formula, space group, case, functional, remark, ionisation energy [eV]
KGeNO, "Pca2₁, no. 29", "(100) surface plane, 5.7 Å film", r²SCAN+rVV10, -, 4.39
Rb₂PdH₄, "P4₂/mnm, no. 136", "(100) surface plane, 14.5 Å film", HISS, -, 5.62
Na₃VBr₆, "C2, no. 5", "(100) surface plane, 10.1 Å film", r²SCAN+D3(BJ), "doubtful: the cells may differ in a second way, such as a distortion that only some of them made, so their differences needn't come from the stated change", 6.04
Hf₃S₄Se₂, "P31m, no. 157", "2D sheet, 2 layers", rVV10, -, 6.13
In₂S₂Se, "C2/c, no. 15", "(001) surface plane, 14.9 Å film", PBEsol, -, 6.38
ordered W₀.₅Mo₀.₅S₀.₅Se₁.₅, "P2₁/m, no. 11", "2D sheet, 4 layers", rVV10, -, 4.94
PoSbBr, "P3m1, no. 156", "2D sheet, 2 layers", rVV10, doubtful, 6.56
InGa2Te3, Cm, "sheet, 2 layers", r²SCAN+D3(BJ), -, 5.15
AcBr2I, Cmcm, "(010) surface, 12.2 Å film", HSE06, -, 7.20
HfS, "I4₁md, no. 109", "(110) surface plane, 11.9 Å film", r²SCAN+SOC, -, 2.87
LaAuO, "R-3m, no. 166", "(11-20) surface plane, 4.1 Å film", PBEsol, -, 4.00
ZrSnO₄, "C2/c, no. 15", "(001) surface plane, 7.6 Å film", r²SCAN, -, 6.72